DFT results

Compound	Symmetry	Theory	Remark	Result
Ca2LaCu2GaO7	Ima2	r²SCAN	-	total magnon bandwidth W_mag 394 meV; max. magnon speed 130 km s⁻¹
V5Ga3	I4/mcm	r²SCAN	-	total magnon bandwidth W_mag 477 meV; max. magnon speed 170 km s⁻¹
Zr2CrIn	P4/mmm	r²SCAN	-	total magnon bandwidth W_mag 275 meV
ScCo2Al	P4/mmm	r²SCAN	The state that began with all its spins parallel has moments of quite other sizes, and lies 21 meV per spin above this order in r2SCAN, which is far less than in the model. So its spins don't follow the model, and none of these values can be relied on	total magnon bandwidth W_mag 801 meV; max. magnon speed 190 km s⁻¹; lowest magnon velocity 120 km s⁻¹
Ti3Fe4Zn	P4/mmm	r²SCAN	-	total magnon bandwidth W_mag 817 meV
Ca6GaSb2	P-62m	r²SCAN	-	total magnon bandwidth W_mag 508 meV
TlV2Cl6	C2/m	r²SCAN	-	total magnon bandwidth W_mag 58 meV; spin wave stiffness D 91 meV Å²; exchange stiffness 0.76 pJ/m